Calculated properties

Calculations on monoclinic (P21/c) Hf0.5Zr0.5O2 with Ga on 6.25% of the cation sites and compensating vacancies on 1.56% of the O sites (stress-free, one quasi-random Hf15Zr15Ga2O63 cell) with r2SCAN+rVV10 yield a unit-cell angle β of 99.2 deg and a cell volume per cation of 34.51 Å³. Calculations on the gas-phase dissociation SnMe2F2⁺ → SnMe2F⁺ + F with ωB97M-V//ωB97X-D3(BJ) (remark: not checked against measurements) yield a dissociation energy at 0 K of 2.11 eV.